Calculated properties

formula	system	theory	remark	difference in zero-point vibrational energy between the product and the separated reactants [eV]
(2×1)-reconstructed Si(100) carrying one Cl on every dimer atom	etch step Cl2(g) → Cl (near the surface, with no covalent bond to it) + Cl (on a further Si), with none of the surface's bonds parted (the first reaction of Cl2 near the Si-Ge back bond of (*Ge)SiCl3; once the site has reacted with 2 Cl2; Ge in place of two of the site's Si neighbours), cell area 1.18 nm²	r2SCAN+rVV10	includes the strain of a crowded layer; the product is barely a minimum	0.01